rVV10 predicts that Ag6Cu3Al2Sn4 (C2/m) has an average distance between Sn and its 8 nearest neighbours of 3.177 angstrom and an average distance between Al and its 8 nearest neighbours of 2.864 angstrom.